Computed values

Task: estimate the r2SCAN+rVV10 result for an electron trapped by its own lattice distortion in yttrium(III) selenide (space group Fddd, orthorhombic) (remark: no self-trapped carrier was found).
Answer: self-trapping energy E$_{ST}$ 0.00 eV

Q: What does r2SCAN give for B$_2$O$_6$SrZr(0001) surface (space group R$\bar{3}$, rhombohedral) (top layer half a layer of Sr, then BO$_3$, from the bulk band edges)?
A: The electron affinity (EA) is -0.27 eV.

Q: What does r2SCAN+U give for Fe$_2$Na$_4$O$_5$(001) surface (space group P2$_1$/c, monoclinic) (top layer 2 Na, then 2 O)?
A: The theoretical band gap at the surface is 2.64 eV.

Q: What does r2SCAN give for BPt$_6$(110) surface (space group C2/c, monoclinic) (top layer Pt, then B, Pt and Pt)?
A: The directionally averaged tensile surface stress is 1.5 N/m.

Task: estimate the r2SCAN result for triiron nitride(110) surface (space group C222$_1$, orthorhombic) (top layer Fe, then FeN).
Answer: atom-projected moment m of the Fe atoms closest to the surface 2.73 μB

Q: What does HSE06 give for interstitial H in BaMgO$_8$Si$_2$Sr$_2$ (space group P$\bar{3}$m1, trigonal)?
A: The (+/-) CTL above the VBM is 4.51 eV and the (+/-) CTL below the CBM is 2.15 eV.

Task: estimate the r2SCAN with HSE06 band edges result for N on the O site in GeO$_4$Sn (space group Cmmm, orthorhombic) (4h position, fractional coordinates 0.21, 0, 0.5, optimal growth conditions for forming this defect) (remark: further charges may be stable).
Answer: E$_{form}$ (E$_F$ at midgap) 2.77 eV

Q: What does r2SCAN give for B$_4$Co$_{11}$Y$_3$(10$\bar{1}$0) surface (space group P6/mmm, hexagonal) (top layer CoB$_2$, then 6 Co)?
A: The WF is 5.16 eV.